Simulation summary

CuPd5Pt2 in Immm, #71; r2SCAN; volume: 14.6 Å³/atom